First-principles data

formula & symmetry & system & functional & remark & formation energy [eV/atom] \\
\hline
Zr2Zn3Ga & #69 & - & DFT-PBEsol & - & -0.44 \\
C12H14N4O6Cd & #2 & - & r²SCAN+D3(BJ) & - & -0.45 \\
HfV3Co4Si4 & #6 & - & DFT-r2SCAN & - & -0.61 \\
C7Cl5N & #7 & - & r²SCAN+rVV10 & - & 0.08 \\
Mo2InC & #160 & - & GAM & - & 0.19 \\
NbAl3CN3 & #156 & - & DFT-HSE06 & doubtful: it includes the strain energy of another functional's geometry & -0.75 \\
Cu3GaTe4 & I-42m & - & MS1 & doubtful: it includes the strain energy of another functional's geometry & -0.17 \\
In3Ga2P3Sb2 & #44 & - & DFT-r2SCAN & - & -0.26 \\
YSiGe & #187 & P-6m2 order with 33% unlike pairs & r²SCAN+SOC & - & -0.51 \\
AlAgMo2O8 & #164 & - & DFT-HSE06 & - & -1.96 \\
HfWO4 & #129 & - & DFT-r2SCAN & - & -2.67 \\
Li3LuAs2 & #164 & - & vdW-DF-cx & doubtful: it includes the strain energy of another functional's geometry & -0.96 \\